Computed values

We ran r²SCAN on an O atom (bonded to 4 In; 2.69 Å from the defect) at interstitial H (charge -1; as H on metal; nearest metals In at 2.0 Å, In at 2.1 Å, In at 2.4 Å, In at 2.8 Å and In at 3.3 Å) in amorphous In2O3 (remark: not checked against measurements; a learned potential made the glass; usually not the lowest form at this charge; without the cell's charged background, about 0.2 eV higher per unit of positive charge; with the core hole its sign may differ) and found that its O 1s binding energy shift in the initial-state approximation, relative to the O mean in the pristine film is 0.30 eV and its defect-induced initial-state shift in the O 1s binding energy of the same atom is -0.05 eV.
We ran harmonic transition-state theory on RPBE//rev-vdW-DF2 on the reaction CoH(PF3)4* → CoH(PF3)3* + PF3* on Co/Si-terminated CoSi(100) precovered with 10.2 H per nm² (1.56 nm² cell) (remark: only an estimate, as no saddle converged; may be too fast, as any rise to the separated fragments isn't counted; the reactant is unbound in this method, so this means little) and found that its decadic logarithm of the forward rate coefficient in s⁻¹ at 200 °C is -25.0, its decadic logarithm of the forward rate coefficient in s⁻¹ at 300 °C is -18.7 and its decadic logarithm of the forward rate coefficient in s⁻¹ at 400 °C is -14.3.
We ran HSE06 ΔSCF on r2SCAN+rVV10 geometries on a surface Ti atom (bonded to 5 O, and to O of the adsorbate; 0.7 Å below the adsorbate-free surface's top heavy atom) beside intact adsorbed H2O2 on clean (101)-oriented anatase-type TiO2 surface (coverage 0.86 per nm²) (remark: its calibration, in a metal, may not carry over; less sure for a transition metal in a compound) and found that its Ti 2p3/2 core ionization energy (relative to the vacuum level of the surface with no adsorbate, calibrated using one experimental peak) is 463.70 eV.
We ran r²SCAN on crystalline AlSb (F-43m) containing 6.25 Ge_Sb impurities per hundred Sb sites (1.1×10²¹ cm⁻³) (periodic array of neutral dopants, at the undoped r2SCAN+rVV10 lattice, no spin-orbit coupling) (remark: the same calculation in HSE06 missed its lab check) and found that its theoretical E_g(charged) − E_g(neutral) for the undoped host with as many holes in jellium is 0.034 eV, its hole optical mass in the jellium-doped pure host at equal carrier density is 0.446 mₑ and its unscreened plasma energy of the undoped host at the same hole concentration with a jellium background is 1.82 eV.
We ran HSE on a manganese–vacancy defect pair (MnGa–VGa) in gallium mononitride (charge -3, spin 2, about Cs symmetry, nucleus: Ga with 4 N at 1.87 to 1.97 Å, 3.14 Å from the atom with the most spin, mean of 2 alike) (remark: may be spin-contaminated; the isotropic part lacks core polarization) and found that its ⁶⁹Ga isotropic hyperfine coupling is 39.9 MHz and its dipolar hyperfine coupling T(⁶⁹Ga) (A∥ = A_iso + 2T) is 1.70 MHz.
We ran rev-vdW-DF2//r2SCAN+rVV10 on the etch step HF(g) → F (on 1 W) + H (on 1 O) (HF splitting its H-F bond, starting over W and O) on pristine monoclinic WO3(001) (1.08 nm² cell) (remark: not checked against measurements) and found that its forward activation barrier starting from the adsorbed reactant is 0.08 eV, its ΔE_TS (relative to the separated reactants) is -0.61 eV and its overall barrier height, max(E_j − E_i) for state j after state i is 0.08 eV.
When nitrogen vacancy near the interface of (0001)-oriented GaN with Al2SiO5 (4.1 Å into the GaN from interface 1, the Ga face, (0001), of GaN against Al2SiO5, at a site bonded to 4 Ga, Fermi level at the VBM of GaN, against N2 molecules) is calculated with r²SCAN (remark: one site in one model; not checked against measurements), the defect formation energy E_f for q = +3 is 2.14 eV, the defect formation energy E_f for q = +2 is 2.01 eV, the defect formation energy E_f for q = +1 is 1.87 eV, the defect formation energy E_f for q = 0 is 4.15 eV and the defect formation energy E_f for q = -1 is 6.63 eV.
We ran RPBE on zinc monoselenide (space group F-43m) (in tension along [110], other stresses relaxed) (remark: the same calculation in r2SCAN missed its lab check) and found that its ideal tensile strength (ITS, first local maximum in true stress) is 7.83 GPa.